Mg on B's site next to Si on B's site in h-BN (P63/mmc) (at the measured lattice, charge +1, spin 1/2, about C1 symmetry, nucleus: B with 3 N at 1.43 to 1.44 Å, 1.43 Å from the atom with the most spin) was studied in HSE06 hybrid DFT, where its quadrupole coupling eQVzz/h of ¹¹B equals 3.73 MHz, its field-gradient asymmetry η equals 0.18, its net spin on the atom (in its Voronoi cell) equals 0.001 electrons, its net s spin on the atom (in its PAW sphere) equals -0.004 electrons and its net p spin on the atom (in its PAW sphere) equals -0.006 electrons.